First-principles data

At the PBEsol ΔSCF on r2SCAN geometries level, the cadmium-hydrogen pair (Cd_Ga–H_i) in zinc-blende gallium(III) phosphide (charge 0, atom: P with 1 H at 1.40 Å and 3 Ga at 2.36 Å, 1.4 Å from the defect) (remark: such values missed their lab check, which had only other elements; one k-point can split like atoms by about 0.3 eV) shows a core-level P 2p binding-energy shift (relative to the perfect crystal) of 0.51 eV.